{"compound": "elemental chromium", "space_group": "Pm-3n", "system": "substitutional Ti atom (14-fold site), 1 of 32 replaced", "method": "rev-vdW-DF2", "remark": "doubtful: it includes the strain energy of another functional's geometry", "substitution energy E_sub [eV]": 0.19}
{"compound": "MoW3Se6Te2", "space_group": "Pmm2", "system": "Sb-on-Te substitution, 1 of 4 replaced", "method": "DFT-LDA", "remark": "doubtful: it includes the strain energy of another functional's geometry", "substitution energy E_sub [eV]": 1.27}
{"compound": "δ-tungsten mononitride", "space_group": "P-6m2", "system": "Bi-on-W substitution, 1 of 18 replaced", "method": "GGA-PBEsol", "remark": "doubtful: the cell isn't fully relaxed", "substitution energy E_sub [eV]": 3.79}
{"compound": "Al4InP3Sb2", "space_group": "R3m", "system": "Cd-on-In substitution, 1 of 4 replaced", "method": "PET-OMAD-S (machine-learned potential)", "substitution energy E_sub [eV]": 0.44}